Calculated properties

crystal & symmetry & case & method & remark & result \\
\hline
Ca3La2(11-20) slab & R-3m & 3.7-Å-thick slab & BEEF-vdW & doubtful: it includes the strain energy of another functional's geometry & surface energy σ 0.7 J/m² \\
Cd2GeSe4(101) slab & I-42m & 5.2-Å-thick slab & r²SCAN & - & ionization potential 6.2 eV \\
PdAu3 & Pmm2 & neutral O interstitial, calculated in a cell of 32 atoms & HSE & - & density of states N(E) averaged over approximately EF ± 0.4 eV 0.271 states/eV per atom \\
Yb2Pd2In & P4/mbm & substitutional Pb impurity at the In site, 1 of 6 replaced & LDA & doubtful: the average over energy may be far from the value at the Fermi level itself, and can even change the other way & density of states N(E) averaged over approximately EF ± 0.4 eV 4.304 states/eV per atom \\